DFT results

## Mg₇Ba₆ (space group R-3m), neutral V_Ba center (15-fold site), supercell of 26 atoms, under magnesium-rich conditions
r2SCAN meta-GGA results
formation energy: 0.97 eV

## Bi₃In₃Te₅Se (space group Cm)
MACE-MPA-0 (machine-learned potential) results
transverse speed of sound in a polycrystal: 1.311 km/s
elastic Debye temperature: 133.6 K

## Al₃Cu₇Ca₂ (space group P2/m)
DFT (PBEsol) results
density of states within about 0.4 eV of the Fermi level: 0.439 states/eV per atom

## (100)-oriented AlScGe surface (space group P4/nmm), 7.7-Å-thick slab
BEEF-vdW results
remark: doubtful: it includes the strain energy of another functional's geometry
surface energy: 1.16 J/m2

## ScNaAs₂O₇ (space group C2), neutral V_As center, cell size N_atoms = 33
rMS-RPBEl results
net spin moment of the cell: 1 μB
largest spin moment on one atom: 0.447 μB

## (110)-oriented Sn₂Ir₂Ca surface (space group P4/nmm), 8.7-Å-thick slab
HSE06 hybrid DFT results
work function: 4.21 eV

## (001)-oriented Sc₂Ge surface (space group P4/nmm), 14.8-Å-thick slab
DFT (PBEsol) results
density of states within about 0.2 eV of the Fermi level: 0.689 states/eV per atom

## W₃NbSi₈ (space group P4/mmm), neutral V_Si center (site 4 of 4), 48-atom cell, μi = μi(pure element)
DFT (PBEsol) results
formation energy: 3.11 eV